First-principles data

At the r2SCAN+rVV10//rev-vdW-DF2 level, the H2O* + F* → HF* + OH* reaction on η2-phase CuAl(001) (Al/Cu-terminated, b < c < a) (remark: not checked against measurements) shows a reaction energy (each species adsorbed separately) of 0.93 eV.